DFT results

Calculations on near-surface diffusion of H away from the bulk in Al/Rh-terminated RhAl(110) (absorbed H (up to 2.15 Å deep) to adsorbed, each in its lowest-energy site, 1.3 atoms/nm²) with r2SCAN+rVV10 on rescaled rev-vdW-DF2 geometries (remark: not checked against measurements) yield an overall barrier (without zero-point energy) of 0.01 eV.

With PBEsol ΔSCF on r2SCAN geometries, we obtain for a Tc-on-Al substitution (TcAl) in α-alumina in R-3c, rhombohedral (charge -2, atom: Al with 6 O at 1.91 to 1.96 Å, 2.5 Å from the defect) (remark: such values missed their lab check, which had only other elements) a core-level Al 2p binding-energy shift (relative to the perfect crystal) of -1.14 eV.

Calculations on the reaction Mo(CO)5* + H2 → Mo(CO)5(H2) (which leaves the surface) on amorphous Si3N4 with 4.3 NH2 and 4.3 NH per nm², carrying the product of Mo(CO)6 → Mo(CO)5* + CO (1.16 nm² cell) with ωB97M-V//r2SCAN+rVV10 (remark: not checked against measurements; its edge-sharing tetrahedra may be unusually reactive; one patch of a glass that a learned potential made; the slab has a lower form) yield an activation barrier (from the adsorbed state) of 0.99 eV, a transition-state energy (relative to the separated reactants) of 0.88 eV, a reaction energy (from the separated reactants to the adsorbed products) of 0.40 eV, a reaction energy (from the separated reactants to the separated products) of 1.07 eV and a desorption energy of the gaseous product of 0.67 eV.

With hybrid DFT (HSE06), we obtain for an intralayer Se interstitial in free-standing monolayer Janus 2H-WSSe (remark: the same atoms are lower as another defect; such sites, shapes and spins missed their lab check) a net spin moment (charge +2) of 0.0 μB, a net spin moment (charge +1) of 1 μB and a net spin moment (charge 0) of 0.0 μB.

With r2SCAN+rVV10, we obtain for a T-phase (P4mm) PbTiO3 (001) layer between two grounded Pt (001) contacts (9 cation planes thick, ending in TiO2, fcc Pt strained to fit the film, abrupt single-domain model, at the interface that the polarization points toward) (remark: not checked against measurements) an areal density of contacts from the film's O to the electrode's Pt of 13.3 per nm², a shortest length of contacts from the film's O to the electrode's Pt of 2.37 Å, a mean length of contacts from the film's O to the electrode's Pt of 2.37 Å, an areal density of contacts from the film's Ti to the electrode's Pt of 26.6 per nm², a shortest length of contacts from the film's Ti to the electrode's Pt of 2.81 Å and a mean length of contacts from the film's Ti to the electrode's Pt of 2.81 Å.

With DFT (r2SCAN), we obtain for a P-on-Si substitution next to H at an interstitial site (P_Si–H_i) in 4H-silicon carbide (4H polytype, charge 0, Cs symmetry, local vibrational mode: the 4th highest of 5, mostly of atoms other than the defect's H and P, in a phonon gap) (remark: its lab check passed, but had no case like this) a harmonic wavenumber of 721 cm-1 and a harmonic wavenumber (¹³C in place of ¹²C at a C 1.84 Å from the defect's P) of 705 cm-1.

Calculations on Ru(10-11) with adsorbed CH2CHC with RPBE//rev-vdW-DF2 (remark: the same calculation in rev-vdW-DF2 missed its lab check) yield a formation energy (against CH4(g) and H2(g)) of 3.07 eV.

Calculations on the gas-phase reaction Hf(CH3)2Cp2 + cyclo[NHSiH2NHSiH2] → Hf(cyclo[NSiH2NHSiH2])(CH3)Cp2 + CH4 (second reactant: a molecular model of a silazane ring of two Si; surface modeled: silicon nitride) with transition-state theory with Eckart tunneling on ωB97M-V//ωB97X-D3(BJ) (remark: not checked against measurements; a structure keeps a stray imaginary mode) yield a log10 of the reaction probability per collision (100 °C, high-pressure limit) of -13.7, a log10 of the reaction probability per collision (200 °C, high-pressure limit) of -12.4, a log10 of the reaction probability per collision (300 °C, high-pressure limit) of -11.6 and a log10 of the reaction probability per collision (400 °C, high-pressure limit) of -11.0.

Calculations on rutile-structured TiO2 with Ti-site Hf substitution (5 in 8 f.u.) (one special quasirandom structure, stress-free, Imm2 symmetry, parent rutile axes with a ≤ b) with r2SCAN+rVV10 (remark: not checked against measurements; undoped rutile TiO2 comes out much too soft; includes local shifts around the defects) yield a mean polar displacement of Ti along a of 0.097 Å, a mean polar displacement of Ti along b of 0.097 Å and a mean polar displacement of Ti along c of 0.000 Å.

With HSE06 on r2SCAN geometries, we obtain for an In atom (neighbours O at 2.03, 2.13, 2.13 and 2.22 Å; nearest metal Ga at 2.93 Å; 2.25 Å from the defect) at an O vacancy (charge +1; the missing O was bonded to 2 In and 1 Ga; nearest metals Ga at 1.9 Å, In at 2.2 Å, In at 2.3 Å, Zn at 2.9 Å and In at 3.7 Å) in amorphous In-Ga-Zn oxide (In:Ga:Zn = 1:2:1) (remark: not checked against measurements; a learned potential made the glass; this method's Ga and In couplings were 30 to 70% too small in two measured radicals; the isotropic part lacks core polarization; this form is never the stable one in HSE06) an isotropic ¹¹⁵In hyperfine coupling of 502 MHz, a principal ¹¹⁵In hyperfine value (smallest in size) of 478 MHz, a principal ¹¹⁵In hyperfine value (middle in size) of 479 MHz and a principal ¹¹⁵In hyperfine value (largest in size) of 548 MHz.

With B2GP-PLYP-D3(BJ)//ωB97X-D3(BJ), we obtain for the gas-phase dissociative electron attachment e⁻ + SeCl(OMe) → SeCl + OCH3⁻ (remark: not checked against measurements) a thermochemical threshold energy at 0 K of 0.82 eV.

With hybrid DFT (HSE06), we obtain for a Si interstitial (Si_i) in α-quartz silica (total magnetization (μB): 1 for q = +3, 0 for q = +2) (remark: one charge is never the lowest (negative U); an unsure charge correction) a transition level above valence band (+3/+2) of 1.54 eV and a transition level below conduction band (+3/+2) of 6.29 eV.